pristine Ru(0001), surface Ru atom (bonded to H and 9 Ru; level with the adsorbate-free surface's top heavy atom; one of 2 alike) beside the adsorbed product of the step Me* → CH2* + H* (earlier: Me is adsorbed alone), θ = 0.99 nm⁻² / r2SCAN ΔSCF on r2SCAN+rVV10 geometries (remark: the product may have lower forms) / ruthenium 3d5/2 electron binding energy below the Fermi level after calibration against a single experimental peak 279.70 eV / Ru 3d5/2 binding energy shift relative to the substrate peak -0.29 eV / initial-state contribution to the substrate-referenced ruthenium 3d5/2 binding-energy shift -0.23 eV / final-state component of the Ru 3d5/2 CLS (referenced to the substrate line) -0.06 eV